Simulation summary

Task: estimate the r²SCAN+D3(BJ) result for a (100) slab of AlGaBAs3 [No. 44] (t_film = 3.8 Å).
Answer: surface energy 0.75 J/m2

Task: estimate the r²SCAN+rVV10 result for a (110) slab of Mn3Ta2Hf [No. 123] (t_film = 6.5 Å) (remark: doubtful: it includes the strain energy of another functional's geometry).
Answer: surface energy 2.78 J/m2

Task: estimate the r²SCAN result for a (10-10) slab of VMgN2 [No. 166] (t_film = 4.2 Å).
Answer: surface energy 3.13 J/m2

Task: estimate the PET-MAD-S 1.6 (machine-learned potential) result for a (001) slab of RhMoTi3 [No. 63] (t_film = 4.4 Å).
Answer: surface energy 2.34 J/m2

Q: What does GGA-PBEsol give for a (100) slab of GaPd2Sc2 [No. 71] (t_film = 6.4 Å)?
A: The surface energy is 1.64 J/m2.

Task: estimate the r²SCAN result for a (100) slab of Ni3Si (trinickel silicide) [No. 139] (t_film = 8.7 Å).
Answer: surface energy 2.39 J/m2

Task: estimate the SevenNet-l3i5 (machine-learned potential) result for a (010) slab of Al2Si2O7 [No. 14] (t_film = 9.3 Å).
Answer: surface energy 1.02 J/m2

Task: estimate the r²SCAN result for a (010) slab of RbSb [No. 14] (t_film = 14.3 Å).
Answer: surface energy 0.35 J/m2

Task: estimate the r²SCAN+rVV10 result for a (010) slab of AgMo3 [No. 65] (t_film = 4.3 Å).
Answer: surface energy 2.37 J/m2

Task: estimate the GGA-PBEsol result for a (010) slab of MgCN2 (magnesium carbodiimide) [No. 62] (t_film = 6.5 Å).
Answer: surface energy 0.70 J/m2

Q: What does HSE06 give for a (11-20) slab of ordered Mg2PtIn0.5Al0.5 [No. 187] (t_film = 6.7 Å) (remark: doubtful: it includes the strain energy of another functional's geometry)?
A: The surface energy is 1.10 J/m2.

Task: estimate the vdW-DF3-opt1 result for the (110) surface of CoNiAs [F-43m] (3.8 Å film) (remark: doubtful: it includes the strain energy of another functional's geometry).
Answer: surface energy 1.58 J/m2

Q: What does MACE-MPA-0 (machine-learned potential) give for a (101) slab of Ir2Nb [No. 141] (t_film = 7.7 Å)?
A: The surface energy is 2.82 J/m2.

Q: What does optB88-vdW give for the (010) surface of Cu2HgGeS3Te [Cm] (7.9 Å film) (remark: doubtful: it includes the strain energy of another functional's geometry)?
A: The surface energy is 0.46 J/m2.

Task: estimate the r²SCAN result for the (100) surface of Cs2CuAuI6 [I4/mmm] (12.1 Å film).
Answer: surface energy 0.10 J/m2

Q: What does LDA (VWN) give for a (010) slab of MoNb5 [No. 65] (t_film = 20.5 Å) (remark: doubtful: it includes the strain energy of another functional's geometry)?
A: The surface energy is 2.48 J/m2.

Q: What does optB88-vdW give for a (11-20) slab of Ga2Cu2ZrY [No. 187] (t_film = 6.4 Å) (remark: doubtful: it includes the strain energy of another functional's geometry)?
A: The surface energy is 1.80 J/m2.

Q: What does r²SCAN give for a (010) slab of Co3PdSiGe3 [No. 8] (t_film = 7.1 Å)?
A: The surface energy is 1.42 J/m2.

Q: What does r²SCAN+SOC give for a (001) slab of HfB (hafnium monoboride) [No. 63] (t_film = 11.2 Å) (remark: doubtful: it includes the strain energy of another functional's geometry)?
A: The surface energy is 2.84 J/m2.

Task: estimate the HSE06 result for a (10-10) slab of AuPd2Y3Mg3 [No. 189] (t_film = 6.4 Å) (remark: doubtful: it includes the strain energy of another functional's geometry).
Answer: surface energy 1.18 J/m2

Q: What does SG4 give for the (001) surface of MgY2 [Cmcm] (8.1 Å film) (remark: doubtful: it includes the strain energy of another functional's geometry)?
A: The surface energy is 1.08 J/m2.

Q: What does HSE06 give for the (010) surface of Sr2ZnGa2 [C2/m] (9.4 Å film) (remark: doubtful: it includes the strain energy of another functional's geometry)?
A: The surface energy is 0.73 J/m2.

Task: estimate the r²SCAN result for a (110) slab of α-dilithium oxide (t_film = 4.9 Å).
Answer: surface energy 1.12 J/m2

Task: estimate the MACE-MPA-0 (machine-learned potential) result for a (010) slab of ordered MoSi1.5Ge0.5 [No. 38] (t_film = 9.1 Å).
Answer: surface energy 1.83 J/m2

Task: estimate the r²SCAN result for the (110) surface of TaCoCuAl [P4mm] (8.0 Å film).
Answer: surface energy 2.08 J/m2

Task: estimate the CHGNet 0.3.0 (machine-learned potential) result for the (010) surface of LuMoO4Cl [P-1] (11.9 Å film).
Answer: surface energy 0.24 J/m2

Q: What does GGA-PBEsol give for a (11-20) slab of Cr2C (dichromium carbide) [No. 166] (t_film = 6.9 Å)?
A: The surface energy is 3.74 J/m2.

Q: What does HSE06 give for the (110) surface of Ca4Au5In [P4/mmm] (5.0 Å film) (remark: doubtful: it includes the strain energy of another functional's geometry)?
A: The surface energy is 0.54 J/m2.

Task: estimate the r²SCAN+SOC result for a (110) slab of TaTiMg [No. 129] (t_film = 9.2 Å) (remark: doubtful: it includes the strain energy of another functional's geometry).
Answer: surface energy 1.77 J/m2

Task: estimate the r²SCAN+rVV10 result for a (10-10) slab of Nb (columbium) [No. 194] (t_film = 9.4 Å).
Answer: surface energy 2.51 J/m2
Measurements on Nb (Im-3m) find a mean surface energy of 2.21 J/m² (at melting point, in vacuum, zero creep).

Task: estimate the HSE06 result for a (010) slab of ThBa2Li2S5 [No. 12] (t_film = 8.4 Å).
Answer: surface energy 0.72 J/m2

Q: What does r²SCAN give for a (100) slab of Fe2UCSi [No. 63] (t_film = 7.3 Å) (remark: doubtful: it includes the strain energy of another functional's geometry)?
A: The surface energy is 2.54 J/m2.